Relaxed structures from a DFT study of CH3O adsorbed on Ir(111) precovered with 9.7 O per nm²

They can include metastable forms and reference structures, such as a clean host or a free molecule. Learned potentials proposed many of the starting structures, and made any amorphous part.

A slab (CH3Ir96O11), relaxed in rev-vdW-DF2 with the first 64 atoms held:
111
Lattice="10.9144 0 0 -5.4572 9.4522 0 0 0 27.5" pbc="T T F"
Ir 1.364 0.788 6
Ir 4.093 0.788 6
Ir 6.822 0.788 6
Ir 9.55 0.788 6
Ir 0 3.151 6
Ir 2.729 3.151 6
Ir 5.457 3.151 6
Ir 8.186 3.151 6
Ir -1.364 5.514 6
Ir 1.364 5.514 6
Ir 4.093 5.514 6
Ir 6.822 5.514 6
Ir -2.729 7.877 6
Ir 0 7.877 6
Ir 2.729 7.877 6
Ir 5.457 7.877 6
Ir 0 0 8.228
Ir 2.729 0 8.228
Ir 5.457 0 8.228
Ir 8.186 0 8.228
Ir -1.364 2.363 8.228
Ir 1.364 2.363 8.228
Ir 4.093 2.363 8.228
Ir 6.822 2.363 8.228
Ir -2.729 4.726 8.228
Ir 0 4.726 8.228
Ir 2.729 4.726 8.228
Ir 5.457 4.726 8.228
Ir -4.093 7.089 8.228
Ir -1.364 7.089 8.228
Ir 1.364 7.089 8.228
Ir 4.093 7.089 8.228
Ir 0 1.575 10.456
Ir 2.729 1.575 10.456
Ir 5.457 1.575 10.456
Ir 8.186 1.575 10.456
Ir -1.364 3.938 10.456
Ir 1.364 3.938 10.456
Ir 4.093 3.938 10.456
Ir 6.822 3.938 10.456
Ir -2.729 6.301 10.456
Ir 0 6.301 10.456
Ir 2.729 6.301 10.456
Ir 5.457 6.301 10.456
Ir -4.093 8.665 10.456
Ir -1.364 8.665 10.456
Ir 1.364 8.665 10.456
Ir 4.093 8.665 10.456
Ir 1.364 0.788 12.684
Ir 4.093 0.788 12.684
Ir 6.822 0.788 12.684
Ir 9.55 0.788 12.684
Ir 0 3.151 12.684
Ir 2.729 3.151 12.684
Ir 5.457 3.151 12.684
Ir 8.186 3.151 12.684
Ir -1.364 5.514 12.684
Ir 1.364 5.514 12.684
Ir 4.093 5.514 12.684
Ir 6.822 5.514 12.684
Ir -2.729 7.877 12.684
Ir 0 7.877 12.684
Ir 2.729 7.877 12.684
Ir 5.457 7.877 12.684
Ir 2.734 0.019 14.879
Ir 9.542 2.34 14.92
Ir 1.346 2.352 14.883
Ir 4.098 2.359 14.939
Ir 6.841 2.375 14.919
Ir -2.724 4.727 14.909
Ir 0.015 4.727 14.897
Ir 2.723 4.724 14.921
Ir 5.444 4.718 14.885
Ir -1.354 7.063 14.907
Ir 1.365 7.087 14.946
Ir 4.111 7.101 14.908
Ir 6.811 7.101 14.906
Ir -5.454 9.446 14.943
Ir -0.001 9.441 14.905
Ir 2.729 9.45 14.856
Ir 5.418 1.467 17.136
Ir -1.373 3.976 17.092
Ir -2.662 6.264 17.142
Ir 2.682 6.274 17.142
Ir -1.342 8.652 17.086
Ir 2.766 1.539 17.167
Ir -0.011 1.601 17.242
Ir 8.169 1.597 17.202
Ir 6.93 3.95 17.163
Ir 1.335 3.989 17.153
Ir 4.09 3.959 17.181
Ir -0.004 6.319 17.17
Ir 5.492 6.361 17.176
Ir -4.096 8.618 17.169
Ir 1.31 8.64 17.162
Ir 4.124 8.636 17.195
O 5.52 3.1 18.342
O 1.415 0.745 18.448
O 2.7 3.145 18.435
O 4.091 5.558 18.435
O 2.683 7.838 18.42
O -2.63 7.859 18.427
O 6.767 0.751 18.47
O 9.516 0.767 18.474
O -0.069 3.272 18.453
O 6.895 5.516 18.467
O -0.032 6.098 19.122
H -0.607 7.972 19.874
C 0.076 7.13 20.083
H 1.11 7.512 20.145
H -0.201 6.678 21.05

A slab (CH3Ir96O11), relaxed in rev-vdW-DF2 with the first 64 atoms held:
111
Lattice="10.9144 0 0 -5.4572 9.4522 0 0 0 27.5" pbc="T T F"
Ir 1.364 0.788 6
Ir 4.093 0.788 6
Ir 6.822 0.788 6
Ir 9.55 0.788 6
Ir 0 3.151 6
Ir 2.729 3.151 6
Ir 5.457 3.151 6
Ir 8.186 3.151 6
Ir -1.364 5.514 6
Ir 1.364 5.514 6
Ir 4.093 5.514 6
Ir 6.822 5.514 6
Ir -2.729 7.877 6
Ir 0 7.877 6
Ir 2.729 7.877 6
Ir 5.457 7.877 6
Ir 0 0 8.228
Ir 2.729 0 8.228
Ir 5.457 0 8.228
Ir 8.186 0 8.228
Ir -1.364 2.363 8.228
Ir 1.364 2.363 8.228
Ir 4.093 2.363 8.228
Ir 6.822 2.363 8.228
Ir -2.729 4.726 8.228
Ir 0 4.726 8.228
Ir 2.729 4.726 8.228
Ir 5.457 4.726 8.228
Ir -4.093 7.089 8.228
Ir -1.364 7.089 8.228
Ir 1.364 7.089 8.228
Ir 4.093 7.089 8.228
Ir 0 1.575 10.456
Ir 2.729 1.575 10.456
Ir 5.457 1.575 10.456
Ir 8.186 1.575 10.456
Ir -1.364 3.938 10.456
Ir 1.364 3.938 10.456
Ir 4.093 3.938 10.456
Ir 6.822 3.938 10.456
Ir -2.729 6.301 10.456
Ir 0 6.301 10.456
Ir 2.729 6.301 10.456
Ir 5.457 6.301 10.456
Ir -4.093 8.665 10.456
Ir -1.364 8.665 10.456
Ir 1.364 8.665 10.456
Ir 4.093 8.665 10.456
Ir 1.364 0.788 12.684
Ir 4.093 0.788 12.684
Ir 6.822 0.788 12.684
Ir 9.55 0.788 12.684
Ir 0 3.151 12.684
Ir 2.729 3.151 12.684
Ir 5.457 3.151 12.684
Ir 8.186 3.151 12.684
Ir -1.364 5.514 12.684
Ir 1.364 5.514 12.684
Ir 4.093 5.514 12.684
Ir 6.822 5.514 12.684
Ir -2.729 7.877 12.684
Ir 0 7.877 12.684
Ir 2.729 7.877 12.684
Ir 5.457 7.877 12.684
Ir -1.363 2.365 14.941
Ir 1.346 2.374 14.898
Ir 4.097 2.361 14.918
Ir 6.845 2.376 14.91
Ir -0.01 4.734 14.896
Ir 2.751 4.728 14.908
Ir 5.464 4.728 14.854
Ir -1.363 7.062 14.906
Ir 1.382 7.092 14.907
Ir 4.099 7.089 14.944
Ir 6.808 7.099 14.914
Ir -2.708 9.444 14.88
Ir 5.458 9.432 14.901
Ir 0.005 9.451 14.937
Ir 2.718 9.45 14.885
Ir 8.185 4.721 14.953
Ir 2.724 1.6 17.076
Ir 5.364 1.569 17.146
Ir 0.042 1.655 17.149
Ir 1.343 3.904 17.081
Ir -0.057 6.228 17.149
Ir -1.371 8.702 17.145
Ir 8.213 1.623 17.159
Ir -1.387 3.921 17.183
Ir 4.066 3.876 17.182
Ir 6.838 3.908 17.181
Ir -2.682 6.287 17.152
Ir 2.717 6.253 17.207
Ir 5.497 6.343 17.191
Ir 1.385 8.646 17.206
Ir -4.118 8.678 17.165
Ir 4.179 8.665 17.178
O 6.794 0.848 18.398
O 9.608 0.838 18.437
O 1.302 5.381 18.448
O 4.12 5.456 18.429
O 6.877 5.508 18.448
O -0.057 7.828 18.434
O -2.723 7.897 18.434
O 2.794 7.879 18.437
O 1.427 0.878 18.454
O 5.439 3.108 18.47
O -1.172 4.044 19.131
H 8.747 2.431 20.026
C 8.859 3.526 20.108
H 7.863 3.998 20.053
H -1.601 3.766 21.083

A slab (CH3Ir96O11), relaxed in rev-vdW-DF2 with the first 64 atoms held:
111
Lattice="10.9144 0 0 -5.4572 9.4522 0 0 0 27.5" pbc="T T F"
Ir 1.364 0.788 6
Ir 4.093 0.788 6
Ir 6.822 0.788 6
Ir 9.55 0.788 6
Ir 0 3.151 6
Ir 2.729 3.151 6
Ir 5.457 3.151 6
Ir 8.186 3.151 6
Ir -1.364 5.514 6
Ir 1.364 5.514 6
Ir 4.093 5.514 6
Ir 6.822 5.514 6
Ir -2.729 7.877 6
Ir 0 7.877 6
Ir 2.729 7.877 6
Ir 5.457 7.877 6
Ir 0 0 8.228
Ir 2.729 0 8.228
Ir 5.457 0 8.228
Ir 8.186 0 8.228
Ir -1.364 2.363 8.228
Ir 1.364 2.363 8.228
Ir 4.093 2.363 8.228
Ir 6.822 2.363 8.228
Ir -2.729 4.726 8.228
Ir 0 4.726 8.228
Ir 2.729 4.726 8.228
Ir 5.457 4.726 8.228
Ir -4.093 7.089 8.228
Ir -1.364 7.089 8.228
Ir 1.364 7.089 8.228
Ir 4.093 7.089 8.228
Ir 0 1.575 10.456
Ir 2.729 1.575 10.456
Ir 5.457 1.575 10.456
Ir 8.186 1.575 10.456
Ir -1.364 3.938 10.456
Ir 1.364 3.938 10.456
Ir 4.093 3.938 10.456
Ir 6.822 3.938 10.456
Ir -2.729 6.301 10.456
Ir 0 6.301 10.456
Ir 2.729 6.301 10.456
Ir 5.457 6.301 10.456
Ir -4.093 8.665 10.456
Ir -1.364 8.665 10.456
Ir 1.364 8.665 10.456
Ir 4.093 8.665 10.456
Ir 1.364 0.788 12.684
Ir 4.093 0.788 12.684
Ir 6.822 0.788 12.684
Ir 9.55 0.788 12.684
Ir 0 3.151 12.684
Ir 2.729 3.151 12.684
Ir 5.457 3.151 12.684
Ir 8.186 3.151 12.684
Ir -1.364 5.514 12.684
Ir 1.364 5.514 12.684
Ir 4.093 5.514 12.684
Ir 6.822 5.514 12.684
Ir -2.729 7.877 12.684
Ir 0 7.877 12.684
Ir 2.729 7.877 12.684
Ir 5.457 7.877 12.684
Ir 2.732 0 14.845
Ir 8.185 0.012 14.886
Ir 9.552 2.343 14.918
Ir 1.353 2.353 14.878
Ir 4.101 2.361 14.931
Ir 6.838 2.373 14.913
Ir -2.725 4.727 14.942
Ir -0.017 4.725 14.897
Ir 2.727 4.722 14.904
Ir 5.472 4.72 14.889
Ir -1.357 7.063 14.908
Ir 1.367 7.088 14.939
Ir 4.109 7.103 14.905
Ir 6.808 7.1 14.915
Ir -5.449 9.448 14.942
Ir -0.002 9.441 14.907
Ir 2.753 1.569 17.093
Ir 1.377 3.962 17.078
Ir 2.685 6.22 17.123
Ir -2.665 6.313 17.148
Ir 1.292 8.639 17.14
Ir -1.352 8.654 17.091
Ir 5.357 1.477 17.154
Ir 0.036 1.599 17.241
Ir 3.986 3.904 17.158
Ir 6.817 3.93 17.226
Ir -1.329 4.013 17.16
Ir 0.001 6.322 17.165
Ir 5.445 6.353 17.172
Ir -4.081 8.643 17.193
Ir 4.142 8.616 17.172
Ir 8.183 1.55 17.26
O 5.351 3.082 18.396
O 4.041 5.48 18.448
O 6.836 5.575 18.434
O 2.68 7.81 18.375
O 6.708 0.723 18.469
O 9.582 0.706 18.476
O 1.496 0.819 18.462
O 8.253 3.212 18.474
O 0.09 3.273 18.451
O -2.634 7.894 18.455
O -0.008 6.112 19.117
H -0.603 7.972 19.885
C 0.104 7.145 20.076
H 1.129 7.551 20.112
H -0.14 6.687 21.048

A slab (CH3Ir96O11), relaxed in rev-vdW-DF2 with the first 64 atoms held:
111
Lattice="10.9144 0 0 -5.4572 9.4522 0 0 0 27.5" pbc="T T F"
Ir 1.364 0.788 6
Ir 4.093 0.788 6
Ir 6.822 0.788 6
Ir 9.55 0.788 6
Ir 0 3.151 6
Ir 2.729 3.151 6
Ir 5.457 3.151 6
Ir 8.186 3.151 6
Ir -1.364 5.514 6
Ir 1.364 5.514 6
Ir 4.093 5.514 6
Ir 6.822 5.514 6
Ir -2.729 7.877 6
Ir 0 7.877 6
Ir 2.729 7.877 6
Ir 5.457 7.877 6
Ir 0 0 8.228
Ir 2.729 0 8.228
Ir 5.457 0 8.228
Ir 8.186 0 8.228
Ir -1.364 2.363 8.228
Ir 1.364 2.363 8.228
Ir 4.093 2.363 8.228
Ir 6.822 2.363 8.228
Ir -2.729 4.726 8.228
Ir 0 4.726 8.228
Ir 2.729 4.726 8.228
Ir 5.457 4.726 8.228
Ir -4.093 7.089 8.228
Ir -1.364 7.089 8.228
Ir 1.364 7.089 8.228
Ir 4.093 7.089 8.228
Ir 0 1.575 10.456
Ir 2.729 1.575 10.456
Ir 5.457 1.575 10.456
Ir 8.186 1.575 10.456
Ir -1.364 3.938 10.456
Ir 1.364 3.938 10.456
Ir 4.093 3.938 10.456
Ir 6.822 3.938 10.456
Ir -2.729 6.301 10.456
Ir 0 6.301 10.456
Ir 2.729 6.301 10.456
Ir 5.457 6.301 10.456
Ir -4.093 8.665 10.456
Ir -1.364 8.665 10.456
Ir 1.364 8.665 10.456
Ir 4.093 8.665 10.456
Ir 1.364 0.788 12.684
Ir 4.093 0.788 12.684
Ir 6.822 0.788 12.684
Ir 9.55 0.788 12.684
Ir 0 3.151 12.684
Ir 2.729 3.151 12.684
Ir 5.457 3.151 12.684
Ir 8.186 3.151 12.684
Ir -1.364 5.514 12.684
Ir 1.364 5.514 12.684
Ir 4.093 5.514 12.684
Ir 6.822 5.514 12.684
Ir -2.729 7.877 12.684
Ir 0 7.877 12.684
Ir 2.729 7.877 12.684
Ir 5.457 7.877 12.684
Ir 2.754 0.005 14.895
Ir 9.548 2.346 14.91
Ir 1.347 2.355 14.89
Ir 4.086 2.357 14.933
Ir 6.842 2.374 14.917
Ir 0.014 4.741 14.896
Ir 5.445 4.709 14.879
Ir 8.187 4.716 14.941
Ir -1.388 7.075 14.875
Ir 1.388 7.091 14.905
Ir 4.111 7.089 14.909
Ir 6.804 7.09 14.906
Ir 0.003 9.449 14.931
Ir 2.711 9.445 14.888
Ir 5.459 9.428 14.898
Ir 2.713 4.703 14.975
Ir 2.75 1.521 17.147
Ir 0.013 1.587 17.09
Ir 5.404 1.561 17.149
Ir -1.332 3.976 17.106
Ir -2.691 6.269 17.149
Ir -0.021 6.288 17.062
Ir 8.241 1.642 17.178
Ir 6.91 3.927 17.187
Ir 1.242 4.023 17.205
Ir 4.135 3.971 17.204
Ir 2.706 6.27 17.158
Ir 5.494 6.364 17.184
Ir -4.134 8.641 17.156
Ir 1.394 8.639 17.202
Ir -1.349 8.689 17.157
Ir 4.158 8.66 17.189
O 1.364 0.796 18.431
O 6.825 0.839 18.404
O 5.509 3.121 18.44
O 2.651 3.151 18.367
O -0.026 7.772 18.445
O 2.768 7.84 18.447
O -2.711 7.87 18.421
O 9.594 0.847 18.459
O 6.889 5.506 18.473
O 4.096 5.552 18.453
O -0.164 3.793 18.87
H -0.273 5.722 19.753
C -0.221 4.655 20.017
H -1.116 4.372 20.592
H 0.684 4.462 20.613

A slab (CH3Ir96O11), relaxed in rev-vdW-DF2 with the first 64 atoms held:
111
Lattice="10.9144 0 0 -5.4572 9.4522 0 0 0 27.5" pbc="T T F"
Ir 1.364 0.788 6
Ir 4.093 0.788 6
Ir 6.822 0.788 6
Ir 9.55 0.788 6
Ir 0 3.151 6
Ir 2.729 3.151 6
Ir 5.457 3.151 6
Ir 8.186 3.151 6
Ir -1.364 5.514 6
Ir 1.364 5.514 6
Ir 4.093 5.514 6
Ir 6.822 5.514 6
Ir -2.729 7.877 6
Ir 0 7.877 6
Ir 2.729 7.877 6
Ir 5.457 7.877 6
Ir 0 0 8.228
Ir 2.729 0 8.228
Ir 5.457 0 8.228
Ir 8.186 0 8.228
Ir -1.364 2.363 8.228
Ir 1.364 2.363 8.228
Ir 4.093 2.363 8.228
Ir 6.822 2.363 8.228
Ir -2.729 4.726 8.228
Ir 0 4.726 8.228
Ir 2.729 4.726 8.228
Ir 5.457 4.726 8.228
Ir -4.093 7.089 8.228
Ir -1.364 7.089 8.228
Ir 1.364 7.089 8.228
Ir 4.093 7.089 8.228
Ir 0 1.575 10.456
Ir 2.729 1.575 10.456
Ir 5.457 1.575 10.456
Ir 8.186 1.575 10.456
Ir -1.364 3.938 10.456
Ir 1.364 3.938 10.456
Ir 4.093 3.938 10.456
Ir 6.822 3.938 10.456
Ir -2.729 6.301 10.456
Ir 0 6.301 10.456
Ir 2.729 6.301 10.456
Ir 5.457 6.301 10.456
Ir -4.093 8.665 10.456
Ir -1.364 8.665 10.456
Ir 1.364 8.665 10.456
Ir 4.093 8.665 10.456
Ir 1.364 0.788 12.684
Ir 4.093 0.788 12.684
Ir 6.822 0.788 12.684
Ir 9.55 0.788 12.684
Ir 0 3.151 12.684
Ir 2.729 3.151 12.684
Ir 5.457 3.151 12.684
Ir 8.186 3.151 12.684
Ir -1.364 5.514 12.684
Ir 1.364 5.514 12.684
Ir 4.093 5.514 12.684
Ir 6.822 5.514 12.684
Ir -2.729 7.877 12.684
Ir 0 7.877 12.684
Ir 2.729 7.877 12.684
Ir 5.457 7.877 12.684
Ir -0.007 0.012 14.913
Ir 2.739 0.006 14.916
Ir 5.476 0.019 14.928
Ir 1.362 2.337 14.903
Ir -1.362 2.386 14.877
Ir 4.106 2.377 14.899
Ir 6.825 2.359 14.907
Ir 0.014 4.737 14.894
Ir 2.716 4.73 14.897
Ir 5.454 4.734 14.931
Ir 8.179 4.707 14.931
Ir -1.385 7.103 14.902
Ir 1.358 7.072 14.906
Ir 4.111 7.099 14.906
Ir 6.83 7.066 14.918
Ir 2.73 9.426 14.9
Ir 8.197 1.577 17.057
Ir 4.112 3.91 17.107
Ir 1.359 3.972 17.14
Ir 0.039 6.252 17.145
Ir -4.036 8.696 17.104
Ir 1.379 8.693 17.149
Ir 2.688 1.534 17.155
Ir 0.034 1.569 17.168
Ir 5.548 1.586 17.2
Ir 6.85 3.793 17.196
Ir -1.398 3.914 17.153
Ir 2.657 6.244 17.165
Ir -2.679 6.348 17.16
Ir 5.445 6.322 17.216
Ir -1.416 8.647 17.151
Ir 4.112 8.676 17.233
O 4.124 0.794 18.421
O 9.49 0.868 18.445
O 2.734 3.114 18.416
O 0.002 3.154 18.444
O 6.869 5.43 18.369
O 4.062 5.462 18.445
O 2.688 7.847 18.447
O -0.016 7.884 18.403
O -1.354 5.509 18.456
O 5.594 7.949 18.465
O 6.402 2.589 18.906
H 4.718 3.465 19.851
C 5.699 3.025 20.078
H 6.334 3.769 20.581
H 5.572 2.139 20.718

A slab (Ir96O10), relaxed in rev-vdW-DF2 with the first 64 atoms held:
106
Lattice="10.9144 0 0 -5.4572 9.4522 0 0 0 27.5" pbc="T T F"
Ir 1.364 0.788 6
Ir 4.093 0.788 6
Ir 6.822 0.788 6
Ir 9.55 0.788 6
Ir 0 3.151 6
Ir 2.729 3.151 6
Ir 5.457 3.151 6
Ir 8.186 3.151 6
Ir -1.364 5.514 6
Ir 1.364 5.514 6
Ir 4.093 5.514 6
Ir 6.822 5.514 6
Ir -2.729 7.877 6
Ir 0 7.877 6
Ir 2.729 7.877 6
Ir 5.457 7.877 6
Ir 0 0 8.228
Ir 2.729 0 8.228
Ir 5.457 0 8.228
Ir 8.186 0 8.228
Ir -1.364 2.363 8.228
Ir 1.364 2.363 8.228
Ir 4.093 2.363 8.228
Ir 6.822 2.363 8.228
Ir -2.729 4.726 8.228
Ir 0 4.726 8.228
Ir 2.729 4.726 8.228
Ir 5.457 4.726 8.228
Ir -4.093 7.089 8.228
Ir -1.364 7.089 8.228
Ir 1.364 7.089 8.228
Ir 4.093 7.089 8.228
Ir 0 1.575 10.456
Ir 2.729 1.575 10.456
Ir 5.457 1.575 10.456
Ir 8.186 1.575 10.456
Ir -1.364 3.938 10.456
Ir 1.364 3.938 10.456
Ir 4.093 3.938 10.456
Ir 6.822 3.938 10.456
Ir -2.729 6.301 10.456
Ir 0 6.301 10.456
Ir 2.729 6.301 10.456
Ir 5.457 6.301 10.456
Ir -4.093 8.665 10.456
Ir -1.364 8.665 10.456
Ir 1.364 8.665 10.456
Ir 4.093 8.665 10.456
Ir 1.364 0.788 12.684
Ir 4.093 0.788 12.684
Ir 6.822 0.788 12.684
Ir 9.55 0.788 12.684
Ir 0 3.151 12.684
Ir 2.729 3.151 12.684
Ir 5.457 3.151 12.684
Ir 8.186 3.151 12.684
Ir -1.364 5.514 12.684
Ir 1.364 5.514 12.684
Ir 4.093 5.514 12.684
Ir 6.822 5.514 12.684
Ir -2.729 7.877 12.684
Ir 0 7.877 12.684
Ir 2.729 7.877 12.684
Ir 5.457 7.877 12.684
Ir 2.73 0.003 14.849
Ir 8.186 0.017 14.893
Ir 9.55 2.341 14.922
Ir 1.354 2.352 14.88
Ir 4.1 2.36 14.928
Ir 6.836 2.374 14.912
Ir -0.016 4.716 14.877
Ir 2.735 4.722 14.913
Ir 5.473 4.72 14.891
Ir -1.381 7.077 14.877
Ir 1.385 7.098 14.907
Ir 4.113 7.103 14.907
Ir 6.804 7.101 14.918
Ir 0.003 9.442 14.917
Ir -2.726 4.723 14.954
Ir -5.452 9.449 14.954
Ir -0.001 6.299 17.049
Ir 2.754 1.571 17.095
Ir 1.369 3.978 17.078
Ir 2.657 6.249 17.135
Ir -1.346 8.64 17.094
Ir 5.35 1.481 17.157
Ir 0.041 1.609 17.247
Ir 3.988 3.892 17.158
Ir 6.814 3.925 17.232
Ir -1.311 4.029 17.181
Ir -2.645 6.321 17.159
Ir 5.448 6.354 17.173
Ir -4.078 8.64 17.202
Ir 1.294 8.6 17.163
Ir 4.131 8.604 17.186
Ir 8.185 1.549 17.252
O 6.708 0.715 18.449
O 5.352 3.081 18.413
O 4.034 5.485 18.423
O 6.841 5.577 18.425
O 2.679 7.81 18.423
O 9.582 0.707 18.467
O 1.496 0.818 18.46
O 8.258 3.208 18.468
O 0.097 3.278 18.473
O -2.623 7.898 18.47
